Simulation summary

According to DFT-r2SCAN, Hg substituting for In (6-fold site) in In2Ga2S3Te (Pm) (1 in 8) has a unit cell dimension a of 5.195 Å, a unit-cell edge length b of 3.792 Å, a unit cell dimension c of 10.35 Å, an average bond length at the dopant site (6 nearest neighbors) of 3.052 Å and a ΔV/V (per-atom volumes) of 1.195 %.

At the r2SCAN+rVV10 level, Mo$_2$S$_3$Te (Pmc2$_1$, No. 26) shows a unit cell dimension a of 3.261 Å, a unit-cell edge length b of 5.615 Å, a unit cell dimension c of 13.13 Å, a mass per unit volume of 5.741 g/cm³, an average nearest-neighbor distance ⟨d$_{NN}$⟩ of 2.453 Å and an average layer-to-layer distance of 6.565 Å.

According to DFT-r2SCAN, Ti$_6$Co$_5$Cu (Immm, No. 71) has a unit cell dimension a of 4.246 Å, a unit-cell edge length b of 6.003 Å and a unit cell dimension c of 12.74 Å.

According to DFT-r2SCAN, Au substituting for Cu in MgCu2In (P63/mmc) (1 in 12) has a unit cell dimension a of 4.381 Å, a unit cell dimension c of 8.082 Å, an average bond length at the dopant site (11 nearest neighbors) of 2.825 Å and a ΔV/V (per-atom volumes) of 1.778 %.

At the DFT-r2SCAN level, Al$_2$C (P-3m1, No. 164) shows a unit cell dimension a of 3.075 Å, a unit cell dimension c of 4.486 Å, a mass per unit volume of 2.983 g/cm³, an average nearest-neighbor distance ⟨d$_{NN}$⟩ of 2.056 Å and a minimum distance between any two atoms of 2.056 Å.

At the DFT-r2SCAN level, Cu substituting for Zn (site 5 of 5) in MgZn7SSe7 (Cm) (14.3% Cu) shows a unit cell dimension a of 11.23 Å, a unit-cell edge length b of 7.983 Å, a unit cell dimension c of 9.763 Å, an average bond length at the dopant site (4 nearest neighbors) of 2.385 Å and a ΔV/V (per-atom volumes) of -1.346 %.

According to DFT-r2SCAN, Sc$_6$PtCu$_5$ (Cmmm, No. 65) has a unit cell dimension a of 4.578 Å, a unit-cell edge length b of 13.78 Å and a unit cell dimension c of 6.494 Å.

At the DFT-r2SCAN level, Sb at the Pb position (Sb$_\text{Pb}$) (4-fold site) in Pb$_2$Cd$_2$S$_3$Te (Pm, No. 6) (1 in 8) shows a unit cell dimension a of 7.230 Å, a unit-cell edge length b of 4.276 Å, a unit cell dimension c of 7.777 Å, an average bond length at the dopant site (4 nearest neighbors) of 2.728 Å and a ΔV/V (per-atom volumes) of -1.072 %.

At the r2SCAN+rVV10 level, Ge$_2$MnSe$_4$ (R-3m, No. 166) shows a unit cell dimension a of 3.711 Å and a unit cell dimension c of 38.57 Å.

According to r2SCAN+D3(BJ), ZrSn$_3$S$_7$Te (P3m1, No. 156) has a unit cell dimension a of 3.710 Å and a unit cell dimension c of 24.20 Å.

At the DFT-r2SCAN level, Ga2AlN2P (C2) shows a unit cell dimension a of 4.826 Å, a unit-cell edge length b of 14.21 Å, a unit cell dimension c of 3.402 Å, a mass per unit volume of 4.522 g/cm³, an average nearest-neighbor distance ⟨d$_{NN}$⟩ of 2.025 Å and an average nearest-neighbor distance around Ga (CN = 4) of 2.069 Å.

According to DFT-r2SCAN, TiAg$_2$Al (Fm-3m, No. 225) has a unit cell dimension a of 6.406 Å, a mass per unit volume of 7.343 g/cm³, an average nearest-neighbor distance ⟨d$_{NN}$⟩ of 2.774 Å and an average nearest-neighbor distance around Ag (CN = 8) of 2.774 Å.

According to DFT-r2SCAN, In at the Nb position (In$_\text{Nb}$) in beta-diniobium carbide (1 in 18) has a unit cell dimension a of 5.448 Å, a unit cell dimension c of 4.965 Å, an average bond length at the dopant site (3 nearest neighbors) of 2.378 Å and a ΔV/V (per-atom volumes) of 0.869 %.

At the DFT-r2SCAN level, Nb$_3$WMo$_4$ (P4/mmm, No. 123) shows a unit cell dimension a of 3.201 Å and a unit cell dimension c of 12.84 Å.

At the DFT-r2SCAN level, MgTiPdIn (P4mm, No. 99) shows a unit cell dimension a of 3.100 Å and a unit cell dimension c of 7.562 Å.

According to r2SCAN+D3(BJ), In4Ga2Se5S (P3m1) has a unit cell dimension a of 3.904 Å and a unit cell dimension c of 24.80 Å.

At the DFT-HSE06 level, Al at the In position (Al$_\text{In}$) in InNbO$_4$ (indium niobate) (P2/c, No. 13) (12.5% Al) shows a unit cell dimension a of 4.796 Å, a unit-cell edge length b of 5.753 Å, a unit cell dimension c of 5.110 Å, an average bond length at the dopant site (6 nearest neighbors) of 1.973 Å and a ΔV/V (per-atom volumes) of -2.190 %.

At the DFT-PBEsol level, AgAu$_3$Cu$_2$Sn$_2$ (Pm, No. 6) shows a unit cell dimension a of 5.397 Å, a unit-cell edge length b of 4.213 Å and a unit cell dimension c of 6.351 Å.

At the DFT-r2SCAN level, Ni at the Si position (Ni$_\text{Si}$) in Y$_3$FeAl$_3$Si$_2$ (P-62m, No. 189) (1 in 6) shows a unit cell dimension a of 6.834 Å, a unit cell dimension c of 4.178 Å, an average bond length at the dopant site (9 nearest neighbors) of 2.828 Å and a ΔV/V (per-atom volumes) of -0.857 %.

At the DFT-r2SCAN level, ScRhAu2 (P4/mmm) shows a unit cell dimension a of 3.956 Å and a unit cell dimension c of 4.227 Å.

According to DFT-r2SCAN, Zn at the Mg position (Zn$_\text{Mg}$) in MgHg$_2$Te$_3$ (Imm2, No. 44) (1 in 5) has a unit cell dimension a of 4.619 Å, a unit-cell edge length b of 13.81 Å, a unit cell dimension c of 6.489 Å, an average bond length at the dopant site (4 nearest neighbors) of 2.667 Å and a ΔV/V (per-atom volumes) of -1.145 %.

At the DFT-r2SCAN level, Cl substituting for Se in Zn2SeTe (P-4m2) (1 in 8) shows a unit cell dimension a of 4.206 Å, a unit cell dimension c of 5.853 Å, an average bond length at the dopant site (4 nearest neighbors) of 2.663 Å and a ΔV/V (per-atom volumes) of 1.268 %.

According to DFT-r2SCAN, CsKNa$_2$Te$_2$ (P4mm, No. 99) has a unit cell dimension a of 5.211 Å and a unit cell dimension c of 8.441 Å.

According to DFT-r2SCAN, Sc$_2$MnPd$_9$ (P4/mmm, No. 123) has a unit cell dimension a of 3.950 Å and a unit cell dimension c of 11.86 Å.